{"compound": "tetragonal Br3CsCu", "space_group": "I4/mmm, No. 139", "system": "(100) surface plane, slab thickness = 7.3 Å", "method": "DFT (LDA)", "specific surface energy [J/m2]": 0.3}
{"compound": "tetragonal Ru5Ta4Zn", "space_group": "P4/mmm, No. 123", "system": "(110) surface plane, slab thickness = 6.7 Å", "method": "DFT (LDA)", "remark": "doubtful: it includes the strain energy of another functional's geometry", "specific surface energy [J/m2]": 2.8}
{"compound": "cubic Ga2NSc6", "space_group": "Fm-3m, No. 225", "system": "(111) surface plane, slab thickness = 10.0 Å", "method": "SOGGA", "remark": "doubtful: it includes the strain energy of another functional's geometry", "specific surface energy [J/m2]": 1.5}
{"compound": "tetragonal CoPTa4", "space_group": "P4/mcc, No. 124", "system": "(101) surface plane, slab thickness = 3.8 Å", "method": "DFT-HSE06", "remark": "doubtful: it includes the strain energy of another functional's geometry", "specific surface energy [J/m2]": 2.6}
{"compound": "Y6NiBr10", "space_group": "P-1", "system": "(010) surface, 8.1 Å film", "method": "HISS", "remark": "doubtful: it includes the strain energy of another functional's geometry", "specific surface energy [J/m2]": 0.1}
{"compound": "tetragonal Al4HfIr5", "space_group": "P4/mmm, No. 123", "system": "(110) surface plane, slab thickness = 6.3 Å", "method": "PET-OMat-S (machine-learned potential)", "specific surface energy [J/m2]": 2.0}
{"compound": "monoclinic Cl2CoS2", "space_group": "C2/m, No. 12", "system": "(001) surface plane, slab thickness = 13.9 Å", "method": "MACE-MPA-0 (machine-learned potential)", "specific surface energy [J/m2]": 0.2}
{"compound": "tetragonal GaMg4Sn", "space_group": "P4/mmm, No. 123", "system": "(101) surface plane, slab thickness = 7.6 Å", "method": "r²SCAN+D3(BJ)-ATM", "specific surface energy [J/m2]": 0.7}
{"compound": "tetragonal CaCl3Rb", "space_group": "P4/mbm, No. 127", "system": "(100) surface plane, slab thickness = 11.0 Å", "method": "DFT-HSE06", "specific surface energy [J/m2]": 0.2}
{"compound": "trigonal In3Ir2", "space_group": "P-3m1, No. 164", "system": "(0001) surface plane, slab thickness = 5.5 Å", "method": "DFT (LDA)", "specific surface energy [J/m2]": 1.4}
{"compound": "cubic HfIrSn", "space_group": "F-43m, No. 216", "system": "(110) surface plane, slab thickness = 8.9 Å", "method": "r²SCAN+SOC", "remark": "doubtful: it includes the strain energy of another functional's geometry", "specific surface energy [J/m2]": 1.7}
{"compound": "rhombohedral CuNiYZn", "space_group": "R3m, No. 160", "system": "(11-20) surface plane, slab thickness = 8.3 Å", "method": "DFT-r2SCAN", "specific surface energy [J/m2]": 1.5}
{"compound": "rhombohedral PSr2", "space_group": "R-3m, No. 166", "system": "(11-20) surface plane, slab thickness = 6.7 Å", "method": "r²SCAN+rVV10", "specific surface energy [J/m2]": 0.7}
{"compound": "orthorhombic PdSnZr", "space_group": "Pnma, No. 62", "system": "(001) surface plane, slab thickness = 11.8 Å", "method": "DFT-r2SCAN", "remark": "doubtful: it includes the strain energy of another functional's geometry", "specific surface energy [J/m2]": 1.5}
{"compound": "monoclinic As2Ga3P", "space_group": "C2, No. 5", "system": "(100) surface plane, slab thickness = 11.8 Å", "method": "DFT-r2SCAN", "specific surface energy [J/m2]": 0.8}
{"compound": "orthorhombic CV3", "space_group": "Pnma, No. 62", "system": "(010) surface plane, slab thickness = 16.4 Å", "method": "DFT-HSE06", "remark": "doubtful: it includes the strain energy of another functional's geometry", "specific surface energy [J/m2]": 3.1}